Computed values

With r2SCAN on HSE06 geometries, we obtain for an iron–lithium defect pair (Fe_Ga–Li_Ga) in GaN (charge 0, spin 5/2, about C1 symmetry, nucleus: Fe with 4 N at 1.85 to 1.95 Å, part of the defect and with the most spin) (remark: transition-metal guests' couplings missed their lab check; the ground state is unsure; may be spin-contaminated; the orbital term is left out, and may be large) a ⁵⁷Fe isotropic HFC constant of -8.56 MHz and an iron-57 axial hyperfine constant (A∥ − A_iso)/2 of -1.43 MHz.